DFT results

H-passivated Si(110) slab, one H per top Si atom, with 3.2 H per square nanometre adsorbed on it, 1.25 nm^2 surface supercell | rev-vdW-DF2//r²SCAN+rVV10 (remark: a rebuilt layer, which a real surface needn't reach; r2SCAN+rVV10 missed its lab check on level shifts) | shift of the vacuum level from the unmodified surface, relative to the potential deep in the slab 0.04 eV